We ran r2SCAN on Zr$_{2}$RuPtBi$_{2}$ (I-42d) and found that its electron effective mass m* is 0.27 m_e.

When BaYb$_{2}$CoO$_{5}$ (Pnma) is calculated with r2SCAN+U, the electron effective mass m* is 15.00 m_e.

We ran r2SCAN on RaZnO$_{2}$ (P3$_{1}$21) and found that its electron effective mass m* is 0.31 m_e.

When Cs$_{5}$Rb$_{3}$Br$_{8}$ (R-3m) is calculated with r2SCAN+rVV10, the electron effective mass m* is 0.39 m_e.

When LuCrO$_{2}$ (P2/c) is calculated with r2SCAN+U, the electron effective mass m* is 0.41 m_e.

When C$_{16}$H$_{15}$N$_{3}$O$_{3}$S (P-1) is calculated with r2SCAN+rVV10, the electron effective mass m* is 2.60 m_e.

When NiAl2Cl8 (C2/c) is calculated with r2SCAN+U+rVV10, the electron effective mass m* is 49.00 m_e.

When NaDySeS (R3m) is calculated with r2SCAN, the electron effective mass m* is 0.53 m_e.

We ran r2SCAN on Cu$_{2}$Zn$_{3}$(SO$_{4}$)$_{2}$(OH)$_{6}$·4H$_{2}$O (P-1) and found that its electron effective mass m* is 49.00 m_e.

When MnZn$_{2}$H$_{5}$ (Imm2) is calculated with r2SCAN, the electron effective mass m* is 1.90 m_e.

When Bi$_{2}$NiInO$_{6}$ (Pc) is calculated with r2SCAN+U, the electron effective mass m* is 4.40 m_e.

When RbW$_{3}$Cl$_{9}$ (P-3) is calculated with r2SCAN+U, the electron effective mass m* is 20.00 m_e.

We ran r2SCAN on Sr14Nb6O29 (P1) and found that its electron effective mass m* is 4.50 m_e.

When Ca$_{2}$AlWO$_{6}$ (P2$_{1}$/c) is calculated with r2SCAN+U, the electron effective mass m* is 2.10 m_e.

We ran r2SCAN+U+rVV10 on Li2PbMnI6 (R3) and found that its electron effective mass m* is 2.10 m_e.

When Na$_{3}$ScRh$_{2}$O$_{6}$ (C2/m) is calculated with r2SCAN, the electron effective mass m* is 1.90 m_e.

We ran r2SCAN on cubic PbF$_{2}$ and found that its electron effective mass m* is 0.75 m_e.

When Cs2PdPt2S4 (Fmmm) is calculated with r2SCAN+rVV10, the electron effective mass m* is 1.50 m_e.

We ran r2SCAN on Ba$_{3}$Tb$_{2}$O$_{5}$Cl$_{2}$ (I4/mmm) and found that its electron effective mass m* is 0.70 m_e.

We ran r2SCAN+U on NaCeMo2O8 (I-4) and found that its electron effective mass m* is 4.00 m_e.

We ran r2SCAN on β-Cu$_{2}$As$_{2}$O$_{7}$ and found that its electron effective mass m* is 3.30 m_e.

When MnNb$_{2}$O$_{6}$ (C2/m) is calculated with r2SCAN+U, the electron effective mass m* is 2.10 m_e.

When Rb3CdH5 (I4/mcm) is calculated with r2SCAN, the electron effective mass m* is 0.70 m_e.

We ran r2SCAN on BaGaB$_{4}$O$_{8}$(OH)·H$_{2}$O (C2/c) and found that its electron effective mass m* is 0.57 m_e.